{"formula": "RuDy2B6", "sg": "Pbam, no. 55", "case": "(010) surface plane, outermost layer B, subsurface DyB, Dy and RuB and, on the other side, outermost layer B, subsurface B, B, DyB, Dy and Ru", "xc": "r²SCAN", "average surface energy of the two slab faces [J m-2]": 2.85, "mean tensile surface stress τ (in-plane average) [N/m]": 1.8}
{"formula": "4H-SiC", "case": "pair made of interstitial O and B replacing Si (O_i–B_Si)", "xc": "HSE06", "remark": "B_Si–O_i can rearrange into a lower defect; shallow levels aren't counted", "most negative stable charge state [e]": -1}
{"formula": "D019 Co3W", "sg": "P63/mmc, no. 194", "case": "single Co ↔ W site swap, charge: 0", "xc": "r²SCAN", "close anti-site pair energy [eV]": 1.74}
{"formula": "ZnMgSe2", "sg": "P3m1, no. 156", "case": "Se vacancy (V_Se), 1a site at (0, 0, 0.62)", "xc": "r²SCAN+rVV10 with HSE06 band edges", "remark": "further charges may be stable", "(+2/0) level relative to the valence band maximum [eV]": 1.81, "(+2/0) level's depth below the conduction band minimum [eV]": 0.97, "(0/−2) level relative to the valence band maximum [eV]": 2.69, "(0/−2) level's depth below the conduction band minimum [eV]": 0.09}
{"formula": "ZnCu2SiTe2S2", "sg": "C2, no. 5", "case": "(100) surface plane, outermost layer half a plane of Cu, subsurface Te, from the bulk band edges", "xc": "HSE06", "E_vac − E_CBM [eV]": 3.26}
{"formula": "Nb4SrO6", "sg": "P4/mmm, no. 123", "case": "(001) surface plane, outermost layer Sr, subsurface O", "xc": "r²SCAN", "workfunction [eV]": 0.93}
{"formula": "high-temperature GeS2", "case": "Al replacing Ge (Al_Ge), Wyckoff site 4e at 0.17, 0.69, 0.78, growth conditions giving the lowest defect formation energy", "xc": "r²SCAN+rVV10 with HSE06 band edges", "ΔEf(q = +1) with the Fermi energy at the VBM [eV]": 1.10, "ΔEf(q = 0) with the Fermi energy at the VBM [eV]": 1.15, "ΔEf(q = -1) with the Fermi energy at the VBM [eV]": 2.13}
{"formula": "PdTl2Se2", "sg": "Pbam, no. 55", "case": "(100) surface plane, outermost layer Se, subsurface Tl", "xc": "r²SCAN+rVV10", "specific surface energy [J m-2]": 0.44}